Computed values

Task: estimate the r2SCAN and r2SCAN+rVV10 result for Pt₂KSe₃ (R3̄m, #166).
Answer: wavenumber of the highest-lying longitudinal polar phonon 232 cm⁻¹

Task: estimate the r2SCAN meta-GGA result for Ca₂BN₂H (Pnma, #62) (300 K).
Answer: lattice thermal conductivity (κl) along [100] 3.3 W/m·K, b-direction phonon thermal conductivity kph 7.7 W/m·K and κ_lat (c axis) 2.9 W/m·K

Task: estimate the r2SCAN meta-GGA result for Zn₁₁Y₃ (Immm, #71).
Answer: 1D u_rms(Y) at 298 K 0.088 Å and 1D u_rms(Zn) at 298 K 0.101 Å

Q: What does r2SCAN meta-GGA give for IrMgO₄ (Pnc2, #30)?
A: The average on-site force constant of Mg is 154 N/m, the average on-site force constant of Ir is 712 N/m and the average on-site force constant of O is 239 N/m.

Q: What does r2SCAN and HSE06 give for IrBiY₂O₈ (Cmmm, #65)?
A: The wavenumber ν̃ of the most intense IR line is 511 cm⁻¹, the integrated molar absorption coefficient of the strongest IR band is 3854 km/mol, the IR intensity summed over all modes is 12261 km/mol and the wavenumber of the highest-lying longitudinal polar phonon is 770 cm⁻¹.

Task: estimate the r2SCAN+rVV10 result for PbIF (P4/nmm, #129) (remark: without LO-TO splitting).
Answer: highest phonon wavenumber at q = 0 (without LO–TO splitting) 271 cm⁻¹

Q: What does HSE06 + SOC give for conduction-band electrons in ordered Mg₀.₂₅Hg₀.₂₅Zn₀.₅Se (I4̄2m, #121)?
A: The S (900 K, doping 1e+18 cm⁻³) is -393 μV/K, the S (900 K, doping 1e+19 cm⁻³) is -205 μV/K and the S (900 K, doping 1e+20 cm⁻³) is -71 μV/K.

Q: What does r2SCAN+rVV10 and r2SCAN give for ordered CuIn₀.₅Ga₀.₅TeSe (C2, #5) (remark: signs depend on the cell's orientation)?
A: The piezoelectric modulus e14 is -0.03 C/m2, the piezoelectric modulus e16 is 0.01 C/m2, the piezoelectric modulus e21 is 0.00 C/m2, the piezoelectric modulus e22 is 0.01 C/m2, the piezoelectric modulus e23 is -0.03 C/m2 and the piezoelectric modulus e25 is -0.01 C/m2.

Task: estimate the HSE06 hybrid DFT result for the Sc 2p3/2 core level of GdScO3 (Pnma).
Answer: core-level binding energy referenced to the VBM 397.33 eV

Q: What does r2SCAN meta-GGA give for Al₂YGe₂ (P3̄m1, #164)?
A: The superconducting Tc for a Coulomb pseudopotential of 0.10 is 0.15 K and the superconducting Tc for a Coulomb pseudopotential of 0.16 is 0.00 K.

Q: What does r2SCAN+rVV10 give for AlYBa₂S₅ (Cmc2₁, #36) (600 K)?
A: The lattice thermal conductivity (κl) along [100] is 2.4 W/m·K, the b-direction phonon thermal conductivity kph is 0.79 W/m·K and the κ_lat (c axis) is 1.1 W/m·K.

Task: estimate the HSE06 + SOC result for electrons in wurtzite BP (P63mc).
Answer: S (300 K, doping 1e+18 cm⁻³) -416 μV/K, S (300 K, doping 1e+19 cm⁻³) -224 μV/K, S (300 K, doping 1e+20 cm⁻³) -86 μV/K and S (300 K, doping 1e+21 cm⁻³) -43 μV/K

Q: What does HSE06 + SOC give for conduction-band electrons in AgLaBaO₃ (P2₁/m, #11)?
A: The peak τ-scaled power factor σS²/τ at room temperature is 8.6 ×10¹⁰ W/(m K² s), the peak τ-scaled power factor σS²/τ at 600 K is 23 ×10¹⁰ W/(m K² s) and the peak τ-scaled power factor σS²/τ at 900 K is 33 ×10¹⁰ W/(m K² s).

Task: estimate the r2SCAN+U result for MoMg₂O₄ (P4₁22, #91) (300 K).
Answer: frequency at 50% cumulative lattice thermal conductivity 77 cm⁻¹ and frequency at 90% cumulative lattice thermal conductivity 146 cm⁻¹

Q: What does r2SCAN+U give for Sr2CoNbO6 (Fm-3m)?
A: The wavenumber of the highest-lying longitudinal polar phonon is 779 cm⁻¹.

Q: What does r2SCAN + SOC give for p-type conduction in V₂HfSrO₈ (C2/m, #12)?
A: The peak τ-scaled power factor σS²/τ at room temperature is 9.3 ×10¹⁰ W/(m K² s), the peak τ-scaled power factor σS²/τ at 600 K is 23 ×10¹⁰ W/(m K² s) and the peak τ-scaled power factor σS²/τ at 900 K is 29 ×10¹⁰ W/(m K² s).